Computed values

With DFT-r2SCAN, we obtain for Al6Si5 (R-3c) a unit-cell parameter a of 11.30 Å, a unit-cell edge length c of 11.49 Å, a density of 2.371 g/cm3 and a ⟨d_NN⟩ of 2.465 Å.